DFT results

Formula  Space group  Theory  Result
SrEuAu2Sb2  P-3m1, trigonal  r²SCAN+rVV10  mean Bader charge on strontium atoms 1.45 e; mean Bader charge on europium atoms 1.40 e; mean Bader charge on gold atoms -0.89 e; mean Bader charge on antimony atoms -0.54 e
Sc2IrGa8  P4/mmm, tetragonal  r2SCAN  product of resistivity and electron mean free path along the least favourable axis 20.3 ×10⁻¹⁶ Ω m²